Simulation summary

Formula & Symmetry & Case & Functional & Remark & Theoretical band gap [eV] & observed \\
\hline
TiNb$_3$ (110) surface & Fm$\bar{3}$m, no. 225 & 18.4 Å thick layer & r2SCAN+SOC & - & 0.0 & - \\
Ag2HgGeSe3Te & Cm & (010) surface, 8.4 Å film & HSE12 & - & 2.2 & - \\
MgYHgTl (110) surface & F$\bar{4}$3m, no. 216 & 15.3 Å thick layer & vdW-DF3-opt1 & - & 0.0 & - \\
W$_6$Mo (101) surface & I4/mmm, no. 139 & 9.4 Å thick layer & HSE & - & 0.0 & - \\
Zr$_3$Ti$_2$S$_{10}$ & C2/m, no. 12 & - & HSE06+D3(BJ) & - & 1.2 & - \\
AgAuIn$_2$Te$_8$ & P$\bar{1}$, no. 2 & - & HSE12s & - & 0.0 & - \\
Pt2AuSn4 & R-3m & - & r²SCAN & - & 0.0 & - \\
MgAg2SnTe2Se2 & Fmm2 & - & r²SCAN & - & 0.2 & - \\
InSb$_5$Te$_9$ & Cm, no. 8 & nanosheet, 1L nanosheet & r2SCAN+D3(BJ) & - & 0.6 & - \\
Ta$_3$NbC$_2$N$_2$ (11$\bar{2}$0) surface & P$\bar{6}$m2, no. 187 & 6.0 Å thick layer & HSE & - & 0.0 & - \\
Fe$_{13}$In$_2$Ga & Amm2, no. 38 & - & BEEF-vdW & - & 0.0 & - \\
YRh$_2$Ga$_2$ & P4/nmm, no. 129 & - & GGA-PBEsol & - & 0.0 & - \\
Cd$_2$Hg$_2$ZnTe$_5$ (100) surface & I$\bar{4}$m2, no. 119 & 9.1 Å thick layer & r²SCAN & - & 1.2 & - \\
TaNb$_2$W$_2$Mo (010) surface & Amm2, no. 38 & 4.5 Å thick layer & r²SCAN & - & 0.0 & - \\
Cd$_4$HgSeTe$_4$ (100) surface & Imm2, no. 44 & 4.5 Å thick layer & HSE & - & 2.5 & - \\
Ba$_2$LuInO$_5$ & Cm, no. 8 & - & r²SCAN & - & 3.2 & - \\
TiFeCoSn & F-43m & (110) surface, 4.2 Å film & SOGGA & doubtful & 0.0 & - \\
FeNb$_2$O$_6$ & C2/m, no. 12 & - & SCAN+rVV10 & - & 1.0 & FeNb2O6 (columbite, Pbcn): band gap = 2.08 eV (Fe2+ to Nb5+ charge transfer) \\
EuZnCuGa2 & I212121 & - & HISS & - & 0.0 & - \\
Li$_2$Ba$_2$ZrS$_5$ & C2/m, no. 12 & - & optB88-vdW & - & 1.0 & - \\
NbCoP (10$\bar{1}$0) surface & P$\bar{6}$2m, no. 189 & 15.6 Å thick layer & HSE & - & 0.0 & - \\
AlTaS$_4$ & P2/m, no. 10 & - & rev-vdW-DF2 & - & 0.0 & - \\
RbNaTeBr$_6$ (11$\bar{2}$0) surface & P312, no. 149 & 11.0 Å thick layer & HSE & - & 1.7 & - \\
Ta$_4$C$_2$SbAs & P$\bar{6}$m2, no. 187 & - & r2SCAN-L & - & 0.0 & - \\